Pb2CdGeTe4 [R-3m] by r2SCAN+rVV10 -> enthalpy of formation -0.3 eV atom⁻¹
tantalum vanadium oxide (TaV3O10) [P4/n] by r2SCAN, of the electrons alone, at long wavelengths -> birefringence magnitude 0.392, refractive index 2.347
ZnGa2GeAs4 [I-42m] by r2SCAN+rVV10 -> compression modulus 74 GPa
ordered W0.5Mo0.5AlB [Amm2], (017) slab by DFT-r2SCAN -> surface energy γ 2.2 J m⁻²
ordered PtSn0.25Ge0.75Te [R3] by DFT-HSE06 -> calculated lowest direct bandgap 0.74 eV
CaGa2Si2As2 [R-3m] by r2SCAN+rVV10 -> shear modulus G 52 GPa, E 126 GPa
Os3Ge4As3 [Im-3m] by DFT-HSE06 -> calculated lowest direct bandgap 1.48 eV
barium aluminum antimonide (Ba3AlSb3) [Cmce] by an optimally tuned hybrid (PBE-based) -> optimally tuned αSR 30.7 %, Wannier function spread (tuning orbital) 4.74 Å²
NiMoN2 [P63/mmc], (10-12) surface by DFT-r2SCAN -> surface energy γ 2.5 J m⁻²
Ag2Mg7Cd4I18Br6 [P312], (0001) surface by r2SCAN+rVV10 -> surface energy γ 0.1 J m⁻²
Ba2OsO5 [Pnma], no spin by DFT-r2SCAN -> shear modulus G 46 GPa, E 119 GPa
Re14RuOs intermetallic [P-6m2] by DFT-r2SCAN -> compression modulus 385 GPa
CuSn2SbTe4 [R3m] by DFT-r2SCAN -> calculated energy band gap 0.1 eV
TlSn2Br5 [Pna21] by DFT-HSE06 -> calculated energy band gap 3.1 eV
tetragonal SrTiO3 by DFT-r2SCAN -> magnetic moment per atom 0.0 μ_B/atom
Cu3Ga3Al intermetallic [P-3m1] by DFT-r2SCAN -> rms group velocity of electrons at the Fermi energy 9.81 10⁵ m/s, plasma frequency along the a axis 7.29 eV, ħω_p,b 7.29 eV, plasma energy along the c direction 5.48 eV
zirconium titanium indium carbide (ZrTiInC) [P63mc] by DFT-PBEsol -> enthalpy of formation -0.7 eV atom⁻¹
Ti3NbB3O13 [R3] by DFT-r2SCAN (remark: without LO-TO splitting) -> highest Γ-point phonon frequency 1084 1/cm
SrHgB2O5 [P-1], gap: HSE06, wavelength: 589, thickness: 500 by r2SCAN with independent particles and HSE06's gap, at long wavelengths -> zero-frequency IPA refractive index n(0) 1.75, zero-frequency birefringence at the independent-particle level 0.190
RuOsGa2Al2 [P4mm] by r2SCAN, with independent particles -> imaginary part of the film's refractive index at 365 nm 2.48, refractive index n of the film at 365 nm 4.25
cesium zinc telluride (Cs2Zn3Te4) [Ibam] by DFT-r2SCAN -> shear modulus G 12 GPa, E 30 GPa
WRe2Al intermetallic [Fm-3m] by DFT-r2SCAN -> volume 15 Å3/atom
MgS [Fm-3m], temperature: 300, grain: 20 by Boltzmann equation in PET-MAD, on a structure that the potential relaxed and DFT didn't -> mean LTC at 300 K (phonon Boltzmann equation, machine-learned force field) 17.76 W m⁻¹ K⁻¹, BTE-calculated κ_latt in the direction of easiest heat flow at 300 K (ML interatomic potential) 17.76 W m⁻¹ K⁻¹, phonon thermal conductivity κph in the direction where it is lowest, from the Boltzmann equation with an ML potential at 300 K 17.76 W m⁻¹ K⁻¹, highest-to-lowest directional ratio of lattice thermal conductivity κl at 300 K obtained by solving the BTE with a machine learning potential (MLP) 1.00, directionally averaged lattice thermal conductivity κL of the isotopically pure crystal at 300 K from the phonon BTE with an ML potential 18.70 W m⁻¹ K⁻¹, average phonon broadening relative to mode frequency at 300 K from the BTE with a machine-learning force field 1.30 %
palladium platinum gold oxide (Pd19Pt2Au6O30) [C2/m] by Meep, on r2SCAN -> extinction ratio of the wire grid at 193 nm 28.6 dB, wire-grid polarizer transmittance at 193 nm 27 %
GaAl(H2S)BrCl5·H2O [P-1] by DFT-HSE06 -> calculated energy band gap 5.5 eV
TlNbI3Br2Cl [P1], (011) surface by r2SCAN+rVV10 (remark: may be polar) -> surface energy γ 0.2 J m⁻²
BaSr3In5Ga3Ge15 [R3], (12-32) slab by DFT-r2SCAN -> surface energy γ 0.7 J m⁻²
tantalum vanadium oxide (TaV2O6) [P41] by r2SCAN+U -> volume 11 Å3/atom
iron cobalt boride (Fe5CoB2) [Pmn21] by DFT-r2SCAN -> enthalpy of formation -0.1 eV atom⁻¹
ordered Mg0.5Cd0.5S [I-42d] by DFT-HSE06 -> enthalpy of formation -1.2 eV atom⁻¹
CdTiMoO6 [P3] by r2SCANh -> low-frequency dielectric constant 24
AgBi3 intermetallic [R-3m], (10-14) slab by r2SCAN+rVV10 -> vacuum work function 4.2 eV